Simulation summary

With DFT-r2SCAN, we obtain for ZrO2 in Pca21 (+1% biaxial strain in the (010) plane) a total (electronic + ionic) dielectric constant of 27.1. As measured, ZrO2 (phase not stated) has a static permittivity of 25 (gate dielectric).

With DFT-PBEsol, we obtain for Ag₂CdGeS₂Te₂ in C2 a volume per atom of 26.2 Å³/atom.

With DFT-PBEsol, we obtain for MgTa₃B₈ in P6/mmm a volume per atom of 9.2 Å³/atom.

With DFT-PBEsol, we obtain for Cs₂Mg₂AsSb in P4mm an incompressibility of 20 GPa.

With N12-SX, we obtain for Hf2CuGa in Fm-3m (remark: doubtful) a mean magnitude of the group velocity on the Fermi surface of 4.045 10⁵ m/s.

Calculations on sodium cadmium phosphate (NaCdPO₄) in I4̄ with DFT-r2SCAN (remark: doubtful) yield a reciprocal of the direction-averaged inverse hole effective mass of 4.669 m_0.

With DFT-PBEsol, we obtain for Cd₂Mg₂STe₃ in Pmm2 (remark: without LO-TO splitting) an ω_max(Γ) of 307 cm-1.

Calculations on Ag₂ZnSnS₃Se in Cm with r2SCAN0 yield a calculated direct band gap of 2.139 eV.

With HSE06+D3(BJ), we obtain for Nb₄Se₅STe₂ in P1 a calculated band-gap energy of 0.00 eV.

With DFT-r2SCAN, we obtain for InCdAs₂ in P2/m a calculated band-gap energy of 0.00 eV.

With DFT-r2SCAN, we obtain for ordered Ga₀.₅Al₀.₅N in I4̄2d (-1.5% biaxial strain in the (001) plane) a volume per atom of 10.7 Å³/atom.

With DFT-HSE06, we obtain for Pd₉InSn₂ in P3̄m1 a density of states within about 0.4 eV of the Fermi energy of 0.352 states/eV per atom, a polycrystalline shear modulus in the Voigt-Reuss-Hill approximation of 57.58 GPa, a VRH-averaged elastic modulus E of 154.3 GPa, a maximum zone-centre phonon frequency ω_max of the modelled cell of 201.0 cm-1, an alloy formation enthalpy from the Pm3̄m parent compounds Pd₃Sn and Pd₃In of -0.537 meV atom⁻¹ and a Hill-averaged Poisson ratio of 0.340.

Calculations on B₃Al₂P₂Sb₃ in R3m with DFT-PBEsol (remark: without LO-TO splitting) yield an ω_max(Γ) of 679 cm-1.

With EAM (force field), we obtain for Au₃CuAg₂ in C2/m (-1.5% uniaxial strain along [010]) (remark: without LO-TO splitting) an ω_max(Γ) of 166 cm-1.

With DFT-PBEsol, we obtain for Y₃Au₂Ga in P4/mmm a ρλ figure of merit for basal-plane transport of 15.92 10⁻¹⁶ Ω m², a ρλ product along [001] of 18.90 10⁻¹⁶ Ω m², a Hill-averaged Poisson ratio of 0.322, a speed of sound (longitudinal, polycrystalline) of 3.834 km/s, a polycrystalline transverse sound velocity of 1.966 km/s and a Debye temperature ΘD from the average sound velocity of 233.0 K.

With DFT-PBEsol, we obtain for BaCd₄La in F4̄3m a lowest optical phonon frequency at Γ (imaginary shown as negative) of 67.08 cm-1, an electron-phonon interaction constant lambda of 0.535 and an electron mean free path λ (300 K) of 4.221 nm.

With DFT (LDA), we obtain for Cs₂HgPbSe₄ in I4̄ an elastic modulus C44 of 5.55 GPa.

With DFT-r2SCAN, we obtain for barium hexafluorostannate (BaSnF₆) in R3̄m (-1% uniaxial strain along [11-20]) a unit-cell parameter a of 7.526 Å, a lattice parameter c of 7.428 Å, a mass density of 5.097 g/cc, a mean distance to the closest neighbouring atom of 2.070 Å, a minimum first-shell distance around Sn of 1.970 Å and a longest Sn bond length in the first coordination shell of 1.972 Å.

Calculations on CdZn₂S₃ in P3m1 (+2.4% biaxial strain in the (11-20) plane) with PBE0@PBE yield a calculated direct band gap of 3.031 eV.

Calculations on K₅AgO₂Po in P4/mmm with PET-MAD-S 1.6 (machine-learned potential) yield a lowest optical phonon frequency at Γ (imaginary shown as negative) of 53.38 cm-1.

With PET-OMAD-S+D3(BJ) (machine-learned potential), we obtain for 3R-gallium selenide (remark: without LO-TO splitting) an ω_max(Γ) of 307 cm-1. Experiment gives it a highest zone-centre phonon of 307.4 cm⁻¹ (γ, single crystal, 298 K, A1 mode, Raman scattering).

With DD-r2SCANH, we obtain for KAg₃TiSe₄ in P4̄3m a calculated band-gap energy of 2.73 eV.

With HSEsol, we obtain for MgTiPdIn in P4mm a volume per atom of 17.7 Å³/atom.

Calculations on Rb₄Au₂HCl in P2/m with LMBJ yield a calculated band-gap energy of 3.27 eV.

With PBEsol+DMFT, we obtain for Cr₃WSb₈ in P422 (-2.4% biaxial strain in the (110) plane) a largest local d moment surviving at long times in the paramagnet of 3.745 μB and a largest unscreened (instantaneous) d-shell local moment of 3.940 μB.

With SevenNet-0 (machine-learned potential), we obtain for WNi2 in Immm a ΔHf of -0.15 eV per atom.

With DFT-HSE06, we obtain for zinc silicate-III in Pnma a calculated direct band gap of 4.661 eV. In the lab, Zn2SiO4 (willemite, R-3) shows a band gap of 5.4 eV.

With BEEF-vdW, we obtain for VAu in P2₁/m a density of states within about 0.2 eV of the Fermi energy of 1.038 states/eV per atom and a mean magnitude of the group velocity on the Fermi surface of 2.910 10⁵ m/s.

With SCAN, we obtain for In₂CS in P4̄m2 a calculated direct band gap of 0.668 eV.

With DFT-r2SCAN, we obtain for ordered RbSe₀.₇₅S₀.₂₅ in P3m1 a calculated band-gap energy of 1.49 eV.

Calculations on ZrCu₂In in Pmmm with DFT-PBEsol yield a lowest optical phonon frequency at Γ (imaginary shown as negative) of 103.7 cm-1.

With DFT-PBEsol, we obtain for Cd₂Zn₂S₃Se in Cmm2 (+1.2% uniaxial strain along [010]) (remark: without LO-TO splitting) an ω_max(Γ) of 292 cm-1.